Computed values

dimerized Si(100) slab (2×1 reconstruction, one terminal H per dimer atom), band of the Si-H stretch of SiH bonded to three Si (2 modes per cell) at the reacting site before the step Si-H* + HfI4 → Si-HfI3* + HI, 1.2 nm² per periodic cell; r2SCAN+rVV10 (remark: not checked against measurements; this method's intensities are noisy on Si and Ge, and weak ones by twofold or more); out-of-plane IR intensity per cell 37 km/mol
α-cristobalite SiO2(101) with 4.9 Si-CH3 per nm², band of the rock of CH3 bonded to Si (mixed with the motion of the slab's own bonds; 16 modes per cell), 1.6 nm² per periodic cell; r2SCAN+rVV10 (remark: not checked against measurements; less sure, as it couples to atoms that were held); out-of-plane IR intensity per cell 170 km/mol